Simulation summary

## bcc Fe [Im-3m], (211) surface
r2SCAN+rVV10 results
surface energy γ: 2.91 J/m²
expt.: Fe (Im-3m): mean surface energy 1.95 J/m²

## tetragonal AlMg$_{2}$AgS$_{4}$(102) slab [I$\bar{4}$2m, no. 121]
r2SCAN+rVV10 results
surface energy γ: 0.77 J/m²

## Ir2Si3 [P63/mmc], (10-11) surface
r2SCAN results
surface energy γ: 1.60 J/m²

## Pd8Ge2Si [C2/m], (001) surface
r2SCAN results
surface energy γ: 1.43 J/m²

## orthorhombic Cd$_{2}$MgSe$_{3}$(132) slab [Imm2, no. 44]
r2SCAN results
surface energy γ: 0.43 J/m²

## monoclinic GaBeCuSe$_{3}$(112) slab [Cm, no. 8]
r2SCAN results
surface energy γ: 0.46 J/m²

## K2NiF4-type AlNdCaO$_{4}$(001) slab [I4mm, no. 107]
r2SCAN results
remark: may be polar
surface energy γ: 1.36 J/m²

## tetragonal HgCu$_{2}$O$_{4}$(110) slab [I4$_{1}$/a, no. 88]
r2SCAN results
remark: may be polar
surface energy γ: 1.21 J/m²

## tetragonal Ir$_{3}$WTi$_{4}$(103) slab [I4/mmm, no. 139]
r2SCAN results
surface energy γ: 2.66 J/m²

## hexagonal Os$_{3}$Mo(10$\bar{1}$0) slab [P6$_{3}$/mmc, no. 194]
r2SCAN results
surface energy γ: 3.16 J/m²

## hexagonal Ga$_{2}$Rh$_{3}$Ba(30$\bar{3}$1) slab [P6/mmm, no. 191]
r2SCAN results
surface energy γ: 1.40 J/m²

## monoclinic Sn$_{2}$As$_{2}$Te$_{5}$(11$\bar{2}$) slab [Cm, no. 8]
r2SCAN+rVV10 results
surface energy γ: 0.35 J/m²